DFT results

Calculations on a free-standing 2D crystal of 3R-niobium disulfide in R3m (2 layers) with PBE+D3(BJ) yield a ⟨d_NN⟩ of 2.467 angstrom, a thickness excluding van der Waals radii of 9.071 angstrom and an average interlayer spacing of 5.934 angstrom.
Calculations on IrNi2Cu in Pmmm with PET-OMat-S (machine-learned potential) yield a bulk modulus of 202 GPa.
Calculations on the As_P defect (site 4 of 5) in TaWMo3P5 in P3m1 (1 in 20) with LAK yield an average DOS within approximately ±0.4 eV of the Fermi level of 0.374 states/eV per atom.
Calculations on In2Al2PAs3 (010) in Cm (6.1 Å film) with DFT (LDA) yield a ⟨d_NN⟩ of 2.436 angstrom, a slab thickness d between the centres of the outermost atoms of 4.778 angstrom and a shortest interatomic distance of 2.325 angstrom.